DFT results

Mo(CH3C(O)CHC(CH2)O) adsorbed on Mo(321) was studied in rev-vdW-DF2, where its shortest bond from adsorbate Mo to surface Mo equals 2.49 Å, its shortest bond from adsorbate C to surface Mo equals 2.22 Å, its shortest bond from adsorbate H to surface Mo equals 2.11 Å, its shortest bond from adsorbate O to surface Mo equals 2.08 Å, its Mo-C bond length within the adsorbate equals 2.54 Å and its longest C-C bond length within the adsorbate equals 1.52 Å.

Within rev-vdW-DF2, MoHCp2 adsorbed on Mo/N-terminated β-Mo2N(001) is found to have a shortest bond from adsorbate Mo to surface Mo of 2.76 Å, a shortest bond from adsorbate C to surface Mo of 2.21 Å, a shortest bond from adsorbate H to surface Mo of 1.89 Å, a longest C-C bond length within the adsorbate of 1.51 Å, a longest Mo-C bond length within the adsorbate of 2.52 Å and a longest Mo-H bond length within the adsorbate of 2.07 Å.